{"compound": "V_O with added F near the a-HfO2/a-InGa3Zn2O8 interface", "system": "0.7 Å into the a-InGa3Zn2O8 from interface 2", "method": "HSE06 hybrid DFT", "remark": "one site in one model; a lower structure may be missing; not checked against measurements", "binding energy (positive if bound) relative to interstitial F 5.4 Å into the amorphous InGa3Zn2O8, Fermi level at the VBM of amorphous InGa3Zn2O8 [eV]": -1.64, "energy to release F to an interstitial site 5.4 Å into amorphous InGa3Zn2O8, Fermi level at mid-gap of amorphous InGa3Zn2O8 [eV]": 1.22, "E_B, positive when bound, relative to interstitial F 5.4 Å deep in amorphous InGa3Zn2O8, E_F = E_CBM of amorphous InGa3Zn2O8 [eV]": 1.76}